Computed values

[AM05] YRu2AlSi [I4mm, no. 107]: formation energy = -0.65 eV/atom
[PBEsol] YCuAl5 [P4/mmm, no. 123] (remark: without LO-TO splitting): highest Γ-point phonon frequency = 338 cm-1
[PBEsol] InAl3Sb4 [I-42m], -1% biaxial strain in the (100) plane (remark: doubtful): relative permittivity ε_r (electronic contribution, averaged over directions) = 12.93, mean long-wavelength refractive index = 3.596
[HSE06] Fe2CoPtNi2 [P4mm, no. 99], -2.4% isotropic strain within the (110) plane (remark: doubtful: it relaxed to a cell whose proportions differ from the given one's by over 8%): magnetic moment per atom = 1.76 μB per atom